Simulation summary

[RPBE//r2SCAN+rVV10] bare Mo(100) following nitrogen adsorption, 2.5 × 10¹⁴ cm⁻² N added, reaction 1/2 N2(g) → N(surface), 0.79 nm² cell (remark: r2SCAN+rVV10 missed its lab check; r2SCAN+rVV10's magnetism here may be an artefact): mean ΔE_rxn from zero up to this coverage = -2.04 eV, mean energy of reaction for raising the coverage from 1.3 per nm² to this value = -2.18 eV